Simulation summary

Within r2SCAN, Zn6Ga8Al (P-31m, trigonal) is found to have a reflectance (450 nm) of 85 %, a reflectance (550 nm) of 85 %, a reflectance (633 nm) of 84 % and a reflectance (650 nm) of 84 %.
Within r2SCAN, Ag2ZnAl (Pmm2, orthorhombic) is found to have a reflectance (450 nm) of 71 %, a reflectance (550 nm) of 75 %, a reflectance (633 nm) of 76 % and a reflectance (650 nm) of 76 %.